Simulation summary

InGaZnO4 (IGZO) (P2/m), Sn_In–Zn_Ga complex, with its cations ordered, on the In site with 6 O neighbours at a mean 2.19 Å, net spin 1 μB at charge +1 and 0 μB at charge 0 by r2SCAN (remark: one charge would lose its carrier to a band; such barriers missed their lab check, and real ones can be far lower) => classical electron capture barrier at charge +1 from the configuration coordinate diagram 1.15 eV
m-hafnium oxide, Sr_Hf–Li_i complex, net spin 1 μB at charge 0 and 0 μB at charge -1, in a metastable form at charge -1 by HISS (remark: one charge is never the lowest (negative U); such barriers missed their lab check, and real ones can be far lower) => classical electron capture barrier at charge 0 from the configuration coordinate diagram 1.45 eV, Marcus barrier for conduction-band electron capture by the 0 charge state 1.91 eV
α-quartz silica (P3221), Zr_Si–V_Si complex, net spin 1 μB at charge -1 and 0 μB at charge -2 by r2SCAN (remark: the same atoms are lower as another defect; it has rearranged away from the named sites; from an extrapolated curve; such barriers missed their lab check, and real ones can be far lower) => height of the crossing point above the initial-state minimum in the configuration coordinate diagram, hole capture at q = -2 1.93 eV
cubic gallium arsenide, Zn_Ga–V_As complex, net spin 0 μB at charge 0 and 1 μB at charge -1, in a metastable form at charge 0 by HSE06 (remark: one charge is never the lowest (negative U); one vibration describes it poorly; such barriers missed their lab check, and real ones can be far lower) => classical electron capture barrier at charge 0 from the configuration coordinate diagram 0.03 eV, Marcus barrier for conduction-band electron capture by the 0 charge state 0.02 eV
β-Si3N4 (P63/m), C on Si's site next to Ge on Si's site, net spin 0 μB at charge -2 and 1 μB at charge -3, in a metastable form at charge -2 by HISS (remark: one charge is never the lowest (negative U); one vibration describes it poorly; the carrier changes its orbital on the way; such barriers missed their lab check, and real ones can be far lower) => classical electron capture barrier at charge -2 from the configuration coordinate diagram 0.97 eV
α-alumina, C_O center, net spin 1 μB at charge +5 and 0 μB at charge +4, in a metastable form at charge +4 by DD-r2SCAN (remark: it has rearranged away from the named sites; one charge is never the lowest (negative U); the same atoms are lower as another defect; an unsure charge correction; such barriers missed their lab check, and real ones can be far lower) => height of the crossing point above the initial-state minimum in the configuration coordinate diagram, hole capture at q = +4 0.04 eV, hole capture barrier from Marcus theory (initial charge state +4) 0.04 eV
hexagonal gallium nitride, Ca_Ga–S_N complex, net spin 1 μB at charge +1 and 0 μB at charge 0 by HISS (remark: such barriers missed their lab check, and real ones can be far lower) => classical electron capture barrier at charge +1 from the configuration coordinate diagram 2.37 eV, height of the crossing point above the initial-state minimum in the configuration coordinate diagram, hole capture at q = 0 0.00 eV, hole capture barrier from Marcus theory (initial charge state 0) 0.00 eV
c-indium oxide, Re_In center, on the In site with 6 O neighbours at a mean 2.19 Å, net spin 1 μB at charge +3 and 2 μB at charge +2 by DD-r2SCAN (remark: from an extrapolated curve; such barriers missed their lab check, and real ones can be far lower) => classical electron capture barrier at charge +3 from the configuration coordinate diagram 0.07 eV
4H-silicon carbide, Al_Si–F_i complex, on the hexagonal site of Si, net spin 0 μB at charge 0 and 1 μB at charge -1, in a metastable form at charge 0 by DD-r2SCAN (remark: a lower electronic state was found; one charge is never the lowest (negative U); one vibration describes it poorly; such barriers missed their lab check, and real ones can be far lower) => height of the crossing point above the initial-state minimum in the configuration coordinate diagram, hole capture at q = -1 0.01 eV
beta-Ga2O3 (C2/m), Al on Ga's site next to a vacancy of O, on the O site with 3 Ga neighbours at a mean 1.91 Å and the Ga site with 6 O neighbours at a mean 2.00 Å, net spin 1 μB at charge +1 and 0 μB at charge 0, in a metastable form at charge 0 by DD-r2SCAN (remark: one charge is never the lowest (negative U); the pair isn't bound at some charges; one vibration describes it poorly; such barriers missed their lab check, and real ones can be far lower) => classical electron capture barrier at charge +1 from the configuration coordinate diagram 0.13 eV, Marcus barrier for conduction-band electron capture by the +1 charge state 0.00 eV
anatase titanium dioxide, Cu_Ti center, net spin 4 μB at charge +1 and 3 μB at charge 0 by DD-r2SCAN (remark: the same atoms are lower as another defect; the host also self-traps holes; from an extrapolated curve; such barriers missed their lab check, and real ones can be far lower) => height of the crossing point above the initial-state minimum in the configuration coordinate diagram, hole capture at q = 0 0.00 eV, hole capture barrier from Marcus theory (initial charge state 0) 0.00 eV
tetragonal germanium dioxide, Tc_Ge center, net spin 2 μB at charge +1 and 3 μB at charge 0 by r2SCAN (remark: such barriers missed their lab check, and real ones can be far lower) => classical electron capture barrier at charge +1 from the configuration coordinate diagram 0.30 eV, Marcus barrier for conduction-band electron capture by the +1 charge state 0.34 eV, height of the crossing point above the initial-state minimum in the configuration coordinate diagram, hole capture at q = 0 0.00 eV, hole capture barrier from Marcus theory (initial charge state 0) 0.00 eV